Relaxed structures from a DFT study of these cases:
- an N vacancy with added H near the interface of pseudomorphic Al0.25Ga0.75N on GaN(0001)
- an N vacancy near the interface of pseudomorphic Al0.25Ga0.75N on GaN(0001)

They can include metastable forms and reference structures, such as a clean host or a free molecule. Learned potentials proposed many of the starting structures, and made any amorphous part.

A periodic cell (Al20Ga140HN159, charge +4), relaxed in HSE06:
320
Lattice="12.7344 0 0 0 11.0283 0 0 0 25.7721" pbc="T T T"
N -0.001 1.839 0.729
N 3.183 1.837 0.683
N 6.367 1.836 0.721
N 9.55 1.834 0.677
N 1.589 4.59 0.734
N 4.775 4.59 0.728
N 7.957 4.591 0.721
N 11.145 4.59 0.729
N 0.001 7.348 0.684
N 6.367 7.349 0.677
N 3.181 7.35 0.728
N 9.55 7.351 0.722
N 1.593 10.105 0.721
N 4.774 10.104 0.72
N 7.96 10.104 0.721
N 11.139 10.105 0.722
Ga 1.596 0.916 1.329
Ga 4.773 0.917 1.328
Ga 7.963 0.917 1.33
Ga 11.134 0.917 1.33
Ga 3.183 3.667 1.337
Ga 6.369 3.671 1.342
Ga 9.547 3.666 1.329
Ga 1.587 6.432 1.338
Ga 4.782 6.434 1.328
Ga 7.953 6.433 1.33
Ga 11.144 6.434 1.329
Ga 3.184 9.189 1.341
Ga 6.367 9.181 1.331
Ga 9.549 9.187 1.344
Ga 12.733 9.184 1.328
Ga -0.001 3.673 1.352
N 1.593 0.91 3.297
N 4.777 0.913 3.294
N 7.96 0.914 3.296
N 11.136 0.912 3.297
N 0.001 3.671 3.329
N 3.181 3.67 3.318
N 6.369 3.668 3.303
N 9.547 3.667 3.296
N 1.589 6.427 3.319
N 4.78 6.431 3.295
N 7.956 6.428 3.296
N 11.14 6.43 3.297
N 3.185 9.188 3.303
N 6.368 9.183 3.296
N 9.548 9.184 3.304
N 12.732 9.185 3.295
Ga 3.187 1.819 3.902
Ga 6.369 1.83 3.911
Ga 9.546 1.831 3.913
Ga 12.731 1.818 3.9
Ga 1.593 4.59 3.917
Ga 4.786 4.595 3.9
Ga 7.958 4.592 3.91
Ga 11.128 4.595 3.901
Ga 6.371 7.349 3.915
Ga 9.545 7.348 3.911
Ga 3.194 7.352 3.901
Ga 12.723 7.354 3.905
Ga 1.591 10.099 3.909
Ga 4.78 10.103 3.911
Ga 7.957 10.105 3.912
Ga 11.138 10.101 3.909
N 3.189 1.812 5.878
N 6.369 1.831 5.884
N 9.546 1.831 5.884
N 12.73 1.809 5.882
N 4.791 4.595 5.878
N 7.958 4.591 5.884
N 11.125 4.594 5.883
N 6.369 7.346 5.885
N 9.547 7.344 5.884
N 3.198 7.355 5.879
N 12.72 7.356 5.882
N 1.591 10.095 5.884
N 4.781 10.1 5.884
N 7.958 10.102 5.883
N 11.137 10.097 5.883
N 1.591 4.587 5.968
Ga 3.238 3.637 6.43
Ga 12.682 3.637 6.427
Ga 1.592 6.487 6.433
Ga 1.596 0.899 6.484
Ga 4.79 0.902 6.494
Ga 7.957 0.907 6.497
Ga 11.124 0.898 6.486
Ga 6.379 3.665 6.493
Ga 9.534 3.664 6.49
Ga 4.785 6.431 6.493
Ga 7.958 6.428 6.496
Ga 11.131 6.433 6.492
Ga 3.191 9.193 6.495
Ga 6.372 9.181 6.497
Ga 9.543 9.18 6.496
Ga 12.728 9.194 6.496
N 1.601 0.901 8.464
N 4.778 0.909 8.471
N 7.957 0.91 8.471
N 11.131 0.902 8.462
N 12.71 3.647 8.482
N 3.207 3.652 8.464
N 6.366 3.667 8.473
N 9.545 3.665 8.47
Ga 1.593 4.584 8.545
N 1.591 6.45 8.469
N 4.775 6.425 8.473
N 7.958 6.427 8.471
N 11.142 6.427 8.476
N 0 9.181 8.477
N 3.185 9.18 8.476
N 6.37 9.18 8.469
N 9.546 9.178 8.473
Ga 12.732 1.782 9.036
Ga 3.189 1.809 9.067
Ga 6.372 1.826 9.085
Ga 9.543 1.826 9.079
Ga 4.791 4.597 9.069
Ga 7.956 4.595 9.073
Ga 11.116 4.598 9.053
Ga 3.201 7.35 9.074
Ga 6.373 7.349 9.089
Ga 9.54 7.347 9.09
Ga 12.72 7.351 9.074
Ga 1.594 10.091 9.087
Ga 4.787 10.098 9.076
Ga 7.956 10.102 9.089
Ga 11.132 10.093 9.075
N 0.006 1.751 11.016
N 3.181 1.815 11.047
N 4.783 4.606 11.05
N 7.963 4.609 11.049
N 4.795 10.094 11.048
N 6.368 1.834 11.061
N 9.552 1.838 11.058
N 11.132 4.598 11.05
N 3.201 7.341 11.057
N 6.365 7.343 11.058
N 9.555 7.335 11.068
N 12.722 7.338 11.061
N 1.593 10.093 11.067
N 7.957 10.104 11.06
N 11.129 10.087 11.05
Ga 1.606 0.887 11.72
Ga 4.824 0.864 11.707
Ga 7.958 0.904 11.703
Ga 11.089 0.858 11.698
Ga 12.432 3.437 11.658
Ga 6.423 3.664 11.683
Ga 9.495 3.662 11.689
Ga 4.8 6.439 11.728
Ga 7.954 6.44 11.705
Ga 11.123 6.436 11.715
Ga 3.217 9.232 11.696
Ga 6.383 9.174 11.706
Ga 9.533 9.177 11.687
Ga 12.708 9.23 11.71
Ga 3.55 3.46 11.831
Ga 1.599 6.827 11.842
N 0.222 3.686 13.458
N 6.359 3.666 13.625
H 12.445 4.565 13.569
N 3.184 9.193 13.636
N 9.553 9.211 13.634
N 1.619 0.948 13.665
N 4.748 0.928 13.656
N 7.989 0.94 13.66
N 11.12 0.96 13.652
N 3.262 3.618 13.676
N 9.506 3.636 13.655
N 11.165 6.436 13.679
N 1.572 6.455 13.683
N 4.811 6.452 13.675
N 7.929 6.452 13.668
N 12.732 9.145 13.663
N 6.37 9.157 13.662
Ga 0.002 1.794 14.327
Al 3.199 1.794 14.318
Ga 6.37 1.83 14.306
Al 9.537 1.826 14.295
Ga 1.758 4.616 14.317
Ga 4.837 4.619 14.343
Ga 7.886 4.604 14.312
Ga 3.233 7.387 14.341
Al 6.374 7.368 14.293
Ga 9.508 7.413 14.311
Al 12.714 7.363 14.332
Ga 1.595 10.099 14.309
Ga 4.787 10.104 14.309
Ga 7.953 10.119 14.302
Ga 11.138 10.112 14.309
Ga 10.743 4.765 14.487
N 3.185 1.84 16.18
N 9.549 1.843 16.172
N 6.366 1.877 16.244
N 12.731 1.896 16.231
N 1.57 4.581 16.216
N 7.927 4.58 16.248
N -0.001 7.355 16.19
N 6.368 7.354 16.172
N 9.552 7.393 16.246
N 1.62 10.1 16.243
N 4.745 10.094 16.245
N 7.988 10.095 16.242
N 11.115 10.102 16.243
N 4.809 4.583 16.261
N 11.147 4.59 16.288
N 3.186 7.393 16.258
Ga 1.603 0.927 16.881
Ga 4.775 0.92 16.882
Ga 7.96 0.919 16.876
Ga 11.127 0.929 16.88
Ga 9.512 3.64 16.926
Al 0.005 3.686 16.863
Ga 3.195 3.662 16.891
Al 6.366 3.671 16.883
Ga 1.589 6.448 16.887
Ga 4.792 6.447 16.892
Ga 7.946 6.445 16.884
Ga 11.147 6.48 16.922
Ga 0.001 9.198 16.885
Al 3.185 9.202 16.877
Ga 6.368 9.184 16.876
Al 9.547 9.204 16.871
N -0.001 3.686 18.732
N 3.181 9.195 18.749
N 9.552 9.194 18.745
N 1.619 0.944 18.811
N 4.742 0.94 18.816
N 7.991 0.941 18.813
N 11.111 0.944 18.812
N 3.18 3.643 18.817
N 9.545 3.639 18.838
N 6.367 3.678 18.753
N 1.559 6.452 18.815
N 4.807 6.455 18.822
N 7.927 6.454 18.818
N 11.173 6.459 18.835
N 0 9.157 18.817
N 6.366 9.155 18.813
Al 3.183 1.839 19.436
Ga 6.367 1.847 19.442
Al 9.548 1.833 19.445
Ga 12.733 1.854 19.439
Ga 1.583 4.594 19.445
Ga 4.782 4.594 19.445
Ga 11.15 4.594 19.448
Al 0.004 7.359 19.444
Ga 3.184 7.366 19.443
Al 6.367 7.357 19.438
Ga 9.544 7.37 19.449
Ga 1.599 10.11 19.442
Ga 4.768 10.107 19.44
Ga 7.964 10.107 19.438
Ga 11.134 10.109 19.44
Ga 7.943 4.597 19.453
N 3.182 1.84 21.312
N 9.55 1.837 21.318
N 0.002 7.354 21.317
N 6.366 7.353 21.314
N -0.001 1.879 21.379
N 6.366 1.876 21.383
N 1.558 4.577 21.383
N 4.805 4.577 21.384
N 7.925 4.578 21.389
N 11.175 4.577 21.385
N 3.182 7.39 21.383
N 9.55 7.391 21.387
N 1.623 10.094 21.383
N 4.742 10.091 21.381
N 7.99 10.091 21.38
N 11.11 10.093 21.381
Ga 1.599 0.927 21.995
Ga 4.766 0.924 21.994
Ga 7.965 0.923 21.995
Ga 11.135 0.925 21.996
Al 0 3.677 21.999
Ga 3.182 3.667 21.997
Al 6.365 3.676 21.997
Ga 9.55 3.667 21.997
Ga 1.584 6.438 21.998
Ga 4.782 6.439 21.996
Ga 7.949 6.44 21.998
Ga 11.15 6.44 21.997
Ga -0.001 9.183 21.996
Al 3.183 9.191 21.994
Ga 6.366 9.182 21.993
Al 9.55 9.193 21.994
N 1.624 0.939 23.944
N 4.739 0.938 23.942
N 7.992 0.937 23.942
N 11.11 0.938 23.944
N 3.181 3.636 23.946
N 9.551 3.636 23.944
N 0 3.675 23.885
N 6.365 3.675 23.883
N 1.557 6.45 23.947
N 4.808 6.451 23.945
N 7.924 6.452 23.944
N 11.177 6.451 23.946
N -0.001 9.149 23.944
N 3.182 9.188 23.881
N 6.366 9.15 23.941
N 9.55 9.19 23.88
Ga -0.001 1.843 24.545
Ga 6.366 1.841 24.54
Ga 1.587 4.591 24.547
Ga 4.778 4.591 24.544
Ga 7.953 4.592 24.541
Ga 11.146 4.591 24.544
Ga 3.182 7.356 24.544
Ga 9.55 7.357 24.541
Ga 1.596 10.105 24.539
Ga 4.771 10.105 24.539
Ga 7.962 10.105 24.541
Ga 11.137 10.105 24.541
Al 3.183 1.837 24.553
Al 9.55 1.836 24.55
Al 0 7.351 24.553
Al 6.366 7.352 24.55

A periodic cell (Al20Ga140HN159, charge +4), relaxed in HSE06:
320
Lattice="12.7344 0 0 0 11.0283 0 0 0 25.7721" pbc="T T T"
N -0.001 1.842 0.723
N 3.185 1.84 0.68
N 6.37 1.84 0.717
N 9.551 1.838 0.672
N 1.59 4.594 0.73
N 4.777 4.593 0.725
N 7.958 4.595 0.717
N 11.146 4.593 0.723
N 0.002 7.352 0.678
N 3.183 7.354 0.724
N 6.369 7.353 0.673
N 9.551 7.355 0.716
N 1.594 10.108 0.715
N 4.775 10.108 0.716
N 7.962 10.108 0.716
N 11.14 10.108 0.716
Ga 1.596 0.919 1.318
Ga 4.775 0.92 1.319
Ga 7.965 0.92 1.323
Ga 11.135 0.92 1.321
Ga -0.001 3.676 1.342
Ga 3.184 3.671 1.33
Ga 6.371 3.674 1.334
Ga 9.549 3.669 1.32
Ga 1.587 6.436 1.328
Ga 4.784 6.438 1.32
Ga 7.956 6.436 1.321
Ga 11.145 6.438 1.32
Ga -0.001 9.188 1.321
Ga 3.185 9.194 1.333
Ga 6.37 9.186 1.322
Ga 9.55 9.19 1.336
N 1.592 0.915 3.287
N 4.779 0.917 3.288
N 7.962 0.919 3.292
N 11.136 0.918 3.289
N 0.001 3.676 3.321
N 3.182 3.675 3.316
N 6.371 3.674 3.3
N 9.549 3.671 3.289
N 1.589 6.434 3.312
N 4.782 6.437 3.291
N 7.959 6.433 3.29
N 11.141 6.436 3.289
N 3.185 9.196 3.297
N 6.37 9.189 3.29
N 9.55 9.19 3.299
N 12.733 9.191 3.29
Ga 3.186 1.82 3.889
Ga 6.372 1.833 3.9
Ga 9.549 1.837 3.907
Ga 12.731 1.822 3.89
Ga 1.59 4.597 3.904
Ga 4.788 4.601 3.889
Ga 7.963 4.598 3.9
Ga 11.129 4.601 3.891
Ga 3.193 7.361 3.887
Ga 6.375 7.356 3.903
Ga 9.548 7.354 3.904
Ga 12.723 7.36 3.896
Ga 1.59 10.107 3.901
Ga 4.782 10.108 3.901
Ga 7.96 10.11 3.905
Ga 11.139 10.109 3.904
N 3.187 1.81 5.866
N 6.371 1.835 5.88
N 9.55 1.839 5.882
N 12.73 1.816 5.87
N 4.793 4.603 5.877
N 7.963 4.599 5.879
N 11.123 4.603 5.871
N 3.196 7.368 5.868
N 6.374 7.355 5.876
N 9.55 7.352 5.879
N 12.719 7.364 5.875
N 1.59 10.107 5.879
N 4.783 10.107 5.877
N 7.961 10.109 5.879
N 11.138 10.107 5.879
N 1.588 4.597 5.96
Ga 3.23 3.636 6.397
Ga 12.674 3.641 6.416
Ga 1.592 6.5 6.42
Ga 1.589 0.909 6.484
Ga 4.789 0.907 6.483
Ga 7.963 0.912 6.49
Ga 11.13 0.908 6.489
Ga 6.387 3.668 6.467
Ga 9.541 3.672 6.487
Ga 7.962 6.437 6.489
Ga 11.133 6.439 6.487
Ga 4.785 6.451 6.467
Ga 3.189 9.208 6.484
Ga 6.375 9.19 6.489
Ga 9.547 9.187 6.491
Ga 12.727 9.203 6.49
N 3.201 3.649 8.428
N 1.591 0.92 8.467
N 4.779 0.918 8.466
N 7.961 0.916 8.469
N 11.141 0.918 8.467
N 6.379 3.668 8.471
N 9.553 3.675 8.469
N 12.707 3.658 8.455
Ga 1.585 4.591 8.504
N 4.774 6.443 8.454
N 7.959 6.434 8.467
N 11.145 6.433 8.469
N 1.597 6.46 8.463
N 0.001 9.191 8.468
N 3.183 9.202 8.466
N 6.37 9.186 8.465
N 9.55 9.185 8.467
Ga 4.796 4.596 8.941
Ga 3.186 1.815 9.06
Ga 6.374 1.824 9.066
Ga 9.549 1.835 9.079
Ga 12.731 1.817 9.068
Ga 7.969 4.604 9.06
Ga 11.13 4.606 9.065
Ga 3.197 7.379 9.059
Ga 6.376 7.356 9.081
Ga 9.548 7.354 9.089
Ga 12.72 7.362 9.07
Ga 1.586 10.109 9.085
Ga 4.789 10.106 9.072
Ga 7.961 10.104 9.082
Ga 11.134 10.106 9.075
H 3.52 5.191 10.62
N 0.006 1.822 11.049
N 3.187 1.792 11.043
N 7.962 4.616 11.043
N 11.143 4.613 11.047
N 4.394 4.761 10.95
N 12.717 7.36 11.046
N 4.798 10.095 11.046
N 11.126 10.106 11.046
N 6.357 1.83 11.052
N 9.547 1.848 11.054
N 6.369 7.345 11.053
N 9.553 7.34 11.06
N 3.186 7.385 11.053
N 1.58 10.117 11.061
N 7.959 10.101 11.053
Ga 4.813 0.85 11.721
Ga 1.582 0.899 11.735
Ga 7.986 0.879 11.709
Ga 11.099 0.877 11.709
Ga 9.538 3.674 11.705
Ga 11.13 6.449 11.732
Ga 7.962 6.455 11.721
Ga 6.388 9.184 11.712
Ga 9.542 9.177 11.697
Ga 12.7 9.244 11.712
Ga 3.199 9.264 11.7
Ga 6.634 3.534 11.784
Ga 12.405 3.481 11.821
Ga 4.798 6.546 11.775
Ga 3.506 3.387 11.907
Ga 1.581 6.86 11.852
N 0.003 3.676 13.643
N 6.352 3.68 13.633
N 3.183 9.19 13.637
N 9.55 9.194 13.636
N 1.623 0.933 13.674
N 4.74 0.936 13.663
N 7.985 0.944 13.657
N 11.115 0.942 13.656
N 3.196 3.622 13.712
N 9.551 3.649 13.653
N 1.566 6.459 13.678
N 4.811 6.459 13.688
N 7.929 6.453 13.666
N 11.172 6.452 13.671
N -0.001 9.152 13.659
N 6.369 9.157 13.662
Ga 0.002 1.805 14.338
Al 3.178 1.787 14.347
Ga 6.366 1.816 14.328
Al 9.549 1.839 14.29
Ga 1.585 4.598 14.31
Ga 7.973 4.618 14.327
Ga 11.12 4.619 14.336
Al 6.387 7.368 14.309
Ga 9.546 7.368 14.313
Al 12.701 7.368 14.322
Ga 1.589 10.097 14.319
Ga 4.782 10.098 14.318
Ga 7.964 10.11 14.308
Ga 11.132 10.108 14.311
Ga 4.799 4.627 14.352
Ga 3.212 7.38 14.352
N 3.184 1.832 16.199
N 9.552 1.841 16.166
N 6.366 1.875 16.249
N 1.564 4.578 16.228
N 7.928 4.577 16.247
N 0.001 7.352 16.182
N 6.37 7.354 16.179
N 9.552 7.388 16.246
N 1.622 10.09 16.249
N 4.745 10.092 16.249
N 7.99 10.095 16.243
N 11.114 10.094 16.244
N 0.002 1.874 16.254
N 4.81 4.58 16.259
N 11.174 4.578 16.252
N 3.186 7.388 16.264
Ga 1.596 0.916 16.895
Ga 4.774 0.917 16.893
Ga 7.972 0.922 16.876
Ga 11.129 0.922 16.879
Al 0 3.676 16.874
Ga 3.184 3.665 16.887
Al 6.373 3.673 16.882
Ga 9.55 3.661 16.882
Ga 1.582 6.44 16.886
Ga 4.793 6.445 16.895
Ga 7.954 6.442 16.883
Ga 11.146 6.442 16.887
Al 3.184 9.197 16.882
Ga 6.372 9.185 16.881
Al 9.55 9.193 16.868
Ga 12.732 9.186 16.884
N 0.003 3.678 18.745
N 9.552 9.191 18.744
N 1.623 0.937 18.823
N 4.745 0.937 18.822
N 7.992 0.939 18.812
N 11.111 0.939 18.813
N 3.183 3.641 18.816
N 9.552 3.639 18.814
N 6.368 3.676 18.751
N 1.56 6.45 18.816
N 4.809 6.452 18.823
N 7.928 6.452 18.816
N 11.175 6.452 18.817
N 0.001 9.153 18.817
N 3.184 9.191 18.753
N 6.368 9.154 18.816
Al 3.185 1.838 19.437
Ga 6.371 1.846 19.441
Al 9.551 1.838 19.433
Ga 12.733 1.848 19.439
Ga 1.585 4.591 19.443
Ga 4.784 4.591 19.442
Ga 7.954 4.592 19.439
Ga 11.151 4.591 19.438
Al 0 7.353 19.435
Ga 3.184 7.362 19.441
Al 6.37 7.354 19.436
Ga 9.551 7.363 19.437
Ga 1.599 10.104 19.444
Ga 4.77 10.104 19.442
Ga 7.968 10.106 19.435
Ga 11.134 10.106 19.436
N 3.184 1.84 21.314
N 9.552 1.839 21.31
N 0.002 7.352 21.312
N 6.368 7.352 21.313
N 0.001 1.877 21.381
N 6.369 1.875 21.382
N 1.56 4.577 21.383
N 4.808 4.577 21.383
N 7.928 4.577 21.381
N 11.176 4.577 21.38
N 3.184 7.389 21.383
N 9.552 7.39 21.38
N 1.624 10.091 21.384
N 4.744 10.091 21.383
N 7.992 10.092 21.378
N 11.111 10.091 21.379
Ga 1.6 0.925 21.991
Ga 4.768 0.924 21.99
Ga 7.968 0.923 21.988
Ga 11.135 0.924 21.988
Al 0 3.677 21.992
Ga 3.184 3.667 21.993
Al 6.368 3.676 21.991
Ga 9.552 3.667 21.989
Ga 1.584 6.438 21.993
Ga 4.784 6.438 21.991
Ga 7.953 6.438 21.988
Ga 11.151 6.438 21.989
Ga -0.001 9.181 21.99
Al 3.184 9.19 21.991
Ga 6.369 9.182 21.989
Al 9.551 9.191 21.987
N 1.626 0.94 23.942
N 4.741 0.94 23.941
N 7.994 0.939 23.938
N 11.11 0.939 23.939
N 3.183 3.638 23.944
N 9.552 3.637 23.939
N 0.001 3.677 23.881
N 6.367 3.677 23.879
N 1.558 6.452 23.944
N 4.809 6.452 23.943
N 7.926 6.453 23.938
N 11.178 6.452 23.941
N 0 9.15 23.94
N 3.184 9.189 23.879
N 6.369 9.151 23.938
N 9.551 9.191 23.875
Ga 0 1.844 24.536
Al 3.185 1.839 24.547
Ga 6.369 1.843 24.533
Al 9.551 1.838 24.543
Ga 1.588 4.593 24.54
Ga 4.78 4.592 24.538
Ga 7.956 4.593 24.533
Ga 11.148 4.593 24.536
Al 0.001 7.352 24.546
Ga 3.184 7.357 24.537
Al 6.369 7.353 24.543
Ga 9.551 7.358 24.532
Ga 1.596 10.106 24.532
Ga 4.773 10.107 24.532
Ga 7.965 10.107 24.533
Ga 11.138 10.107 24.532

A periodic cell (Al20Ga140HN159, charge +4), relaxed in HSE06:
320
Lattice="12.7344 0 0 0 11.0283 0 0 0 25.7721" pbc="T T T"
N 3.185 1.838 0.673
N 6.371 1.837 0.711
N 9.55 1.836 0.67
N 12.732 1.84 0.719
N 1.589 4.595 0.734
N 4.778 4.594 0.728
N 7.96 4.592 0.711
N 11.144 4.59 0.718
N 0.004 7.348 0.684
N 6.367 7.349 0.676
N 3.183 7.352 0.736
N 9.551 7.355 0.711
N 1.596 10.106 0.722
N 4.773 10.106 0.721
N 7.964 10.108 0.712
N 11.138 10.108 0.712
Ga 1.595 0.923 1.311
Ga 4.776 0.923 1.311
Ga 7.966 0.919 1.319
Ga 11.133 0.919 1.317
Ga 3.184 3.666 1.318
Ga 6.376 3.671 1.325
Ga 9.549 3.666 1.318
Ga 12.729 3.673 1.334
Ga 1.588 6.435 1.331
Ga 4.784 6.436 1.322
Ga 7.96 6.431 1.313
Ga 11.14 6.433 1.312
Ga 3.185 9.192 1.337
Ga 6.374 9.186 1.311
Ga 9.55 9.189 1.331
Ga 12.729 9.189 1.31
N 1.592 0.923 3.281
N 4.78 0.924 3.28
N 7.964 0.918 3.288
N 11.135 0.917 3.287
N 3.183 3.666 3.299
N 6.379 3.67 3.287
N 9.549 3.67 3.288
N 12.729 3.673 3.311
N 1.594 6.434 3.34
N 4.781 6.436 3.313
N 7.964 6.428 3.281
N 11.137 6.431 3.28
N 3.186 9.191 3.323
N 6.377 9.19 3.278
N 9.55 9.188 3.295
N 12.726 9.194 3.279
Ga 3.187 1.819 3.892
Ga 6.377 1.835 3.9
Ga 9.549 1.837 3.909
Ga 12.726 1.823 3.889
Ga 1.591 4.574 3.886
Ga 4.791 4.578 3.868
Ga 7.964 4.595 3.902
Ga 11.127 4.599 3.891
Ga 3.198 7.358 3.892
Ga 6.393 7.362 3.884
Ga 9.548 7.353 3.901
Ga 12.705 7.367 3.876
Ga 1.573 10.118 3.879
Ga 4.8 10.12 3.88
Ga 7.965 10.112 3.904
Ga 11.134 10.111 3.903
N 4.801 4.564 5.843
N 3.188 1.812 5.871
N 6.379 1.835 5.875
N 9.55 1.839 5.881
N 12.722 1.819 5.869
N 1.588 4.565 5.926
N 7.961 4.599 5.878
N 11.124 4.604 5.871
N 6.403 7.364 5.852
N 9.551 7.355 5.874
N 12.694 7.374 5.851
N 1.563 10.129 5.853
N 4.809 10.129 5.851
N 7.963 10.11 5.876
N 11.135 10.108 5.878
N 3.2 7.363 6.001
Ga 1.516 6.439 6.332
Ga 3.237 3.636 6.422
Ga 12.668 3.637 6.428
Ga 4.883 6.379 6.4
Ga 3.188 9.314 6.398
Ga 1.58 0.927 6.492
Ga 4.801 0.924 6.494
Ga 7.965 0.912 6.498
Ga 11.125 0.908 6.496
Ga 6.396 3.658 6.495
Ga 9.539 3.67 6.495
Ga 7.978 6.433 6.498
Ga 11.12 6.436 6.495
Ga 6.383 9.193 6.492
Ga 9.546 9.188 6.497
Ga 12.719 9.206 6.491
Ga 3.215 7.377 8.288
N 1.569 6.444 8.413
N 4.817 6.408 8.409
N 3.183 9.246 8.41
N 1.589 0.919 8.471
N 4.779 0.918 8.467
N 7.958 0.915 8.469
N 11.14 0.916 8.469
N 3.208 3.661 8.451
N 6.365 3.674 8.471
N 9.55 3.674 8.469
N 12.709 3.661 8.463
N 7.96 6.434 8.467
N 11.147 6.433 8.472
N 0.003 9.188 8.466
N 6.366 9.184 8.461
N 9.548 9.185 8.468
Ga 1.591 4.58 8.552
Ga 3.187 1.815 9.078
Ga 6.375 1.833 9.094
Ga 9.544 1.834 9.092
Ga 12.727 1.815 9.082
Ga 4.787 4.597 9.078
Ga 7.96 4.6 9.084
Ga 11.12 4.604 9.082
Ga 6.379 7.359 9.096
Ga 9.545 7.354 9.1
Ga 12.719 7.363 9.076
Ga 1.583 10.107 9.094
Ga 4.794 10.108 9.084
Ga 7.959 10.108 9.097
Ga 11.13 10.106 9.083
H 3.083 7.257 10.295
N 3.178 1.823 11.049
N 12.718 7.344 11.049
N 4.783 10.095 11.049
N 11.128 10.097 11.05
N 0 1.815 11.055
N 6.365 1.836 11.062
N 9.547 1.839 11.057
N 4.769 4.609 11.053
N 7.957 4.61 11.05
N 11.131 4.606 11.055
N 6.354 7.34 11.056
N 9.55 7.343 11.063
N 1.59 10.106 11.065
N 7.949 10.102 11.06
N 3.179 7.332 11.293
Ga 1.589 0.912 11.739
Ga 4.82 0.874 11.718
Ga 7.959 0.904 11.715
Ga 11.089 0.871 11.716
Ga 6.423 3.662 11.704
Ga 9.491 3.664 11.716
Ga 7.958 6.441 11.718
Ga 11.111 6.439 11.741
Ga 6.378 9.175 11.721
Ga 9.531 9.178 11.705
Ga 12.701 9.242 11.724
Ga 12.386 3.472 11.834
Ga 4.842 6.409 11.79
Ga 3.204 9.283 11.752
Ga 3.527 3.469 11.854
Ga 1.505 6.813 11.952
N 6.36 3.674 13.638
N 9.547 9.188 13.642
N 1.619 0.927 13.676
N 4.74 0.933 13.662
N 7.987 0.935 13.664
N 11.114 0.934 13.662
N 3.187 3.634 13.685
N 9.552 3.641 13.662
N 12.73 3.67 13.653
N 4.812 6.442 13.71
N 7.925 6.448 13.668
N 11.168 6.45 13.68
N -0.001 9.143 13.668
N 3.181 9.188 13.669
N 6.362 9.152 13.67
N 1.545 6.451 13.756
Al 3.18 1.797 14.327
Ga 6.372 1.834 14.313
Al 9.544 1.834 14.293
Ga 12.732 1.799 14.342
Ga 1.585 4.575 14.33
Ga 7.955 4.597 14.316
Ga 11.111 4.612 14.343
Al 6.383 7.359 14.314
Ga 9.534 7.36 14.317
Ga 1.586 10.097 14.335
Ga 4.786 10.106 14.33
Ga 7.959 10.109 14.309
Ga 11.126 10.103 14.317
Ga 4.811 4.603 14.362
Ga 3.224 7.369 14.372
Al 12.682 7.366 14.361
N 3.181 1.833 16.188
N 9.55 1.836 16.171
N 6.364 1.871 16.248
N 1.56 4.57 16.247
N 7.926 4.574 16.25
N 6.367 7.351 16.188
N 12.725 7.353 16.212
N 7.987 10.089 16.248
N 12.733 1.87 16.259
N 4.804 4.573 16.274
N 11.171 4.576 16.261
N 3.184 7.385 16.282
N 9.548 7.384 16.253
N 1.617 10.088 16.263
N 4.743 10.09 16.26
N 11.111 10.089 16.251
Ga 1.598 0.918 16.895
Ga 4.773 0.92 16.887
Ga 7.966 0.919 16.874
Ga 11.125 0.919 16.882
Ga 3.183 3.659 16.894
Al 6.372 3.668 16.881
Ga 9.543 3.659 16.882
Al 12.729 3.671 16.882
Ga 1.579 6.434 16.895
Ga 4.792 6.438 16.901
Ga 7.95 6.434 16.884
Ga 11.136 6.437 16.899
Al 3.183 9.195 16.889
Ga 6.37 9.181 16.884
Al 9.546 9.188 16.871
Ga 12.727 9.188 16.898
N 9.55 9.188 18.749
N 1.623 0.935 18.827
N 4.742 0.936 18.823
N 7.99 0.936 18.814
N 11.109 0.935 18.818
N 3.18 3.636 18.825
N 9.549 3.636 18.818
N 0 3.674 18.754
N 6.367 3.673 18.755
N 1.558 6.446 18.826
N 4.807 6.449 18.831
N 7.925 6.449 18.821
N 11.171 6.448 18.829
N 3.181 9.189 18.762
N 6.366 9.151 18.822
N 12.732 9.152 18.83
Al 3.183 1.835 19.44
Ga 6.368 1.843 19.438
Al 9.548 1.835 19.431
Ga 12.731 1.844 19.44
Ga 1.582 4.587 19.446
Ga 4.783 4.587 19.443
Ga 7.951 4.589 19.438
Ga 11.147 4.587 19.441
Al 12.732 7.35 19.44
Ga 3.182 7.359 19.445
Al 6.368 7.351 19.438
Ga 9.547 7.36 19.44
Ga 1.597 10.103 19.447
Ga 4.769 10.103 19.442
Ga 7.965 10.104 19.434
Ga 11.131 10.103 19.44
N 3.183 1.837 21.319
N 9.55 1.836 21.311
N 0.001 7.35 21.319
N 6.366 7.35 21.317
N -0.001 1.874 21.385
N 6.367 1.873 21.383
N 1.559 4.575 21.39
N 4.806 4.574 21.387
N 7.926 4.574 21.383
N 11.175 4.574 21.385
N 3.182 7.386 21.389
N 9.55 7.387 21.384
N 1.623 10.089 21.39
N 4.742 10.088 21.387
N 7.99 10.089 21.38
N 11.11 10.089 21.384
Ga 1.598 0.922 21.991
Ga 4.768 0.921 21.988
Ga 7.967 0.921 21.984
Ga 11.133 0.922 21.986
Al -0.001 3.674 21.992
Ga 3.183 3.666 21.993
Al 6.367 3.674 21.988
Ga 9.55 3.664 21.986
Ga 1.583 6.436 21.994
Ga 4.782 6.436 21.991
Ga 7.95 6.435 21.987
Ga 11.149 6.435 21.989
Al 3.183 9.188 21.993
Ga 6.367 9.18 21.988
Al 9.549 9.189 21.986
Ga 12.733 9.179 21.991
N 1.625 0.937 23.944
N 4.741 0.936 23.942
N 7.994 0.937 23.936
N 11.108 0.938 23.939
N 3.183 3.637 23.948
N 9.551 3.635 23.938
N 0.001 3.675 23.883
N 6.365 3.675 23.879
N 1.559 6.45 23.949
N 4.808 6.451 23.947
N 7.924 6.451 23.939
N 11.178 6.451 23.943
N 0 9.148 23.945
N 6.367 9.149 23.942
N 3.183 9.186 23.884
N 9.55 9.189 23.875
Al 3.184 1.836 24.541
Ga 6.369 1.84 24.527
Al 9.55 1.836 24.539
Ga 12.732 1.841 24.531
Ga 1.587 4.592 24.538
Ga 4.781 4.591 24.535
Ga 7.956 4.591 24.527
Ga 11.145 4.59 24.531
Al 0 7.349 24.546
Ga 3.183 7.355 24.539
Al 6.368 7.35 24.542
Ga 9.55 7.357 24.527
Ga 1.596 10.104 24.532
Ga 4.771 10.105 24.532
Ga 7.965 10.107 24.527
Ga 11.136 10.106 24.527
